Computed values

According to r2SCAN, ZnSb2O4 (P42/mbc) has a calculated smallest direct gap of 3.04 eV and a calculated electronic band gap E_g with SOC included of 3.02 eV.

According to r2SCAN, tetragonal Ti3Ni4Sb4(101) (#121) (Sb termination above Ni and, on the other side, Ni termination above TiSb and Ni) has a surface energy averaged over both terminations of 1.64 J/m^2 and a directionally averaged mean tensile surface stress f of 1.2 N/m.

At the r2SCAN level, a B vacancy next to H in an interstitial position in cubic BN (remark: v_B(-3) may not be converged) shows a binding energy (energy cost of separating the pair) for V_{B}^{3-} + H_{i}^{+} ⇌ (V_{B}–H_{i})^{2-} of 7.26 eV.

According to r2SCAN with HSE06 band edges, Cu in an interstitial position in orthorhombic MgSO4 (#62) (remark: further charges may be stable) has a (+/2+) double donor level above the valence band of 1.95 eV, a (+/2+) double donor level below the conduction band of 5.90 eV, a (-/+) transition level above the valence band of 5.79 eV and a (-/+) transition level below the conduction band of 2.05 eV.

According to r2SCAN, orthorhombic SrMg4Au(101) (#51) (Mg termination above Sr and, on the other side, Sr termination above Mg) has a surface energy averaged over both terminations of 0.74 J/m^2 and a directionally averaged mean tensile surface stress f of 0.4 N/m.

At the HSE06 level, Co_{i} migration in polar orthorhombic HfO2 (#29) (q=0, unpaired electrons: 1) shows a migration barrier along [0 0 1] of 1.60 eV.

According to r2SCAN+rVV10 with HSE06 band edges, a substitutional N impurity at the Se site in tetragonal Zn2SnSe4 (#82) (remark: further charges may be stable) has a (-/0) acceptor level above the valence band of 0.70 eV and a (-/0) acceptor level below the conduction band of 1.07 eV.

According to RPA+ on HSE06's orbitals, Li_{i} migration in 3C-SiC (q=+1) (remark: this method missed its lab check) has an activation energy for 3D migration of 2.03 eV.

At the r2SCAN level, a substitutional Si dopant next to a substitutional Sn dopant in cubic C (#227) shows a lowest energy found at a separation of 2.52 Å relative to the nearest-neighbor pair (charge state 0) of -3.76 eV, a lowest energy found at a separation of 2.95 Å relative to the nearest-neighbor pair (charge state 0) of -3.82 eV and a lowest energy found at a separation of 3.56 Å relative to the nearest-neighbor pair (charge state 0) of -3.52 eV.

According to r2SCAN, tetragonal MgZnO2(110) (#122) (MgZnO2 termination above MgZnO2) has a filled surface-state position with respect to the VB maximum of 0.22 eV and a mean tensile surface stress (τ_11 + τ_22)/2 of -0.7 N/m.

At the HSE06 level, the (100) surface of BaSr3O4 (Pm-3m) (ending in Sr2O2 over BaSrO2, from the bulk band edges) shows a conduction band minimum below the vacuum level of 0.2 eV.

According to r2SCAN+rVV10, PdAsSe4 (P2/m) has a layer thickness d (between outermost atomic centres) of 3.00 angstrom, a d_interlayer (bulk) of 5.87 angstrom and a d_min (interlayer, atom to atom) of 3.47 angstrom.

According to r2SCAN+rVV10 with HSE06 band edges, a substitutional P impurity at the Se site in rhombohedral Ga7Se10 (#155) (18f (0.03, 0.47, 0.39), growth conditions giving the lowest defect formation energy) has a formation energy in the +1 charge state with the Fermi level at the valence band maximum of 0.87 eV and a formation energy in the -1 charge state with the Fermi level at the valence band maximum of 1.88 eV.

According to r2SCAN+rVV10 with HSE06 band edges, interstitial H in Mg2BrCl3 (R-3m) (in the growth that favours it most) has a ΔH_f (E_F = E_VBM + E_g/2) of 2.65 eV.

At the r2SCAN level, a disordered solid solution of Al0.625Ti0.375N (#186) shows an alloy formation energy relative to the end members of 224.9 meV atom⁻¹, a regular solution parameter Ω of 1.919 eV per shared site, a net spin magnetic moment per atom of 0.06 μB/atom, a crystallographic density D_x of 3.73 g/cc and a relative excess volume V^E/V_Vegard of 1.3 %.

According to r2SCAN, the (001) surface of Ca5Cu6O12 (P2/c) (ending in Cu over O and Ca, from the bulk band edges) has a VBM depth below vacuum of 4.0 eV.

According to HSE06, Rh on Zn's site in ZnRhF5 (C2/c) (remark: further charges may be stable) has a (0/+) donor level above the valence band of 1.72 eV and a (0/+) donor level below the conduction band of 1.51 eV.

At the HSE06 level, a substitutional N impurity at the O site in hexagonal La2O3 shows a metastable (0/+) donor level above the valence band of 1.77 eV and a metastable (0/+) donor level below the conduction band of 3.54 eV.

At the r2SCAN level, the (10-10) surface of Ba3Zn3(TeO6)(PO4)2 (P321) (ending in O over Ba, from the bulk band edges) shows a conduction band minimum below the vacuum level of 1.9 eV.

According to HSE06, the (110) surface of Cu3PSe4 (Pmn21) (ending in CuSe over CuSe and Cu, from the bulk band edges) has a VBM depth below vacuum of 5.1 eV.

At the r2SCAN with HSE06 band edges level, a substitutional As impurity at the Te site in marcasite-type OsTe2 (at the allowed chemical potentials that minimize its formation energy) shows a formation energy in the +1 charge state with the Fermi level at the valence band maximum of 0.76 eV, a formation energy in the 0 charge state with the Fermi level at the valence band maximum of 0.98 eV and a formation energy in the -1 charge state with the Fermi level at the valence band maximum of 1.25 eV.

According to DD-RSH-CAM, Ge on the Be site in tetragonal Ag2BeGeSe4 (#82) (remark: further charges may be stable) has a (0/2+) transition level above the valence band of 1.12 eV and a (0/2+) transition level below the conduction band of 0.94 eV.

According to r2SCAN with HSE06 band edges, a N vacancy in orthorhombic Sr2PO3N (#62) has a ZPL position for hole capture by a center of charge 0 of 4.10 eV, a relaxation energy E_rel (hole capture, initial charge 0) of 1.28 eV, an average vibrational quantum for hole capture by a center of charge 0 of 51 meV, a lower-bound estimate of the Huang–Rhys parameter S for hole trapping in charge state 0 of 25.2, a classical barrier for nonradiative hole capture in charge state 0 of 1.54 eV and an emission peak energy for radiative hole capture in charge state 0 of 2.81 eV.

According to DD-RSH-CAM, an O vacancy in trigonal SrCa2O3 (#164) (Wyckoff position 1b at (0, 0, 0.5)) (remark: further charges may be stable) has a (+/2+) double donor level above the valence band of 3.26 eV, a (+/2+) double donor level below the conduction band of 3.40 eV, a (0/+) donor level above the valence band of 4.88 eV and a (0/+) donor level below the conduction band of 1.77 eV.